r²SCAN+rVV10 run on Sc5Bi4As (I4/mmm) finished: V/N = 26 A^3/atom
r²SCAN run on Sr6VO8 (Fm-3m) finished: shear modulus = 60 GPa, tensile modulus = 149 GPa
r²SCAN+D4 run on La4Ir2Cl(0001) slab (R-3m) finished: ΔE_N* (functional used in this run) = -1.14 eV
r²SCAN+rVV10 run on ScSnO2(01-18) slab (R-3m) finished: workfunction = 3.9 eV
r²SCAN run on Zr13Zn2(11-2) slab (P-1) finished: workfunction = 4.0 eV
r²SCAN run on Nb4W5 (I4/mmm) finished: surface energy for the energetically favored orientation and termination = 2.32 J m⁻², work function of the most stable termination of the lowest-energy surface = 4.64 eV
r²SCAN+U run on Ni16Sn15MoO48 (P1) finished: incompressibility = 183 GPa
r²SCAN run on Sr2La8Si5CO26(100) slab (P1) finished: surface energy per unit area = 0.9 J m⁻²